Simulation summary

AlWTiB6 [R3m, rhombohedral]
functional: r2SCAN
volume: 8.5 Å³/atom